At the HSE06 level, KLuCoO3 [Cmcm] shows a theoretical band gap of 3.54 eV.
At the r2SCAN level, trigonal Ba3YbNb2O9 [P-3m1] shows a formation energy of -3.26 eV per atom.
At the r2SCAN level, tetragonal MgRhPt2 [P4/mmm] shows a reflectance (450 nm) of 65 %, a reflectance (550 nm) of 71 %, a reflectance (633 nm) of 76 % and a reflectance (650 nm) of 77 %.
At the r2SCAN+rVV10 level, rhombohedral GdHIF [R-3m] shows a distance to the next valence band of its spin of 0.00 eV.
According to r2SCAN+U, trigonal YCu3(OH)6Cl3 [P-3m1] has a magnetic moment of 0.00 μB per atom.
According to r2SCAN+rVV10, Ca6RhBi2 [P-62m] has a log moment slope with log volume of 0.40 and a hydrostatic bulk modulus of 39.2 GPa.
At the r2SCAN+U level, tetragonal MnSnO4 [I-4m2] shows a mean Bader basin volume (Mn) of 7.0 Å³, a mean Bader basin volume (Sn) of 10.1 Å³ and a mean Bader basin volume (O) of 13.8 Å³.
According to r2SCAN, monoclinic La4PdAl [P21/m] has an electrons per atom (filled shells, La 5d) of 2.3, a band centre from the Fermi level (filled shells, La 5d) of -1.40 eV, an electrons per atom (filled shells, La 4f) of 0.1, a band centre from the Fermi level (filled shells, La 4f) of -1.24 eV, an electrons per atom (filled shells, Pd 4d) of 9.2 and a band centre from the Fermi level (filled shells, Pd 4d) of -3.35 eV.
According to r2SCAN shifted to the HSE06 gap, orthorhombic Na2Be2Si3O9 [Pnma] has an onset of direct absorption at 1 per μm of 7.54 eV, a theoretical onset above band gap of 1.12 eV, an onset of direct absorption at 10 per μm of 8.35 eV, a direct absorption at 589 nm of 0.00 per μm and an efficiency of an ideal solar cell 0.5 μm thick by direct absorption of 0.0 %.
At the r2SCAN level, orthorhombic YSc2Ir [Cmcm] shows a plasma frequency of 2.19 eV, a rms Fermi velocity of 1.92 ×10⁵ m/s, a resistivity times mean free path of 21.8 ×10⁻¹⁶ Ω m², a lowest plasma frequency of 1.96 eV, a highest plasma frequency of 2.42 eV and a resistivity times mean free path along best axis of 17.9 ×10⁻¹⁶ Ω m².
At the r2SCAN level, Ti5InSb2 [I4/mcm] shows a bulk modulus of 121 GPa.
At the r2SCAN level, tetragonal TiSnO4 [I-4m2] shows an electron density of states mass of 3.3 m_e, an effective density of conduction states at 300 K of 1.5e+20 per cm³, a distance to the next conduction band of 1.01 eV, a hole mass of 4.9 m_e, a hole density of states mass of 9.1 m_e and an effective density of valence states at 300 K of 6.9e+20 per cm³.
At the r2SCAN level, tetragonal Ba2AuInO4 [P4/mmm] shows a shear modulus of 21.7 GPa, a Young's modulus of 60.5 GPa, a Poisson ratio of 0.39, a density of 7.32 g/cm³, a hydrostatic bulk modulus of 94.3 GPa and a universal anisotropy index of 19.
According to r2SCAN, orthorhombic MnCuZnGa [Pmmm] has an electrons per atom (filled shells, Mn 3d) of 5.8, a band centre from the Fermi level (filled shells, Mn 3d) of -2.79 eV, an electrons per atom (filled shells, Cu 3d) of 9.7, a band centre from the Fermi level (filled shells, Cu 3d) of -3.38 eV, an electrons per atom (filled shells, Zn 3d) of 9.9 and a band centre from the Fermi level (filled shells, Zn 3d) of -7.75 eV.
According to r2SCAN, orthorhombic CaPt5Sn2 [Immm] has an absorption of a small sphere in water (400 to 700 nm) of 18 μm²/μm³ and an absorption of a small sphere in water (700 to 1350 nm) of 5.0 μm²/μm³.
At the GW (G₀W₀@HSE06) level, rhombohedral CdIn4Sb4Se [R3m] shows a theoretical band gap of 0.31 eV.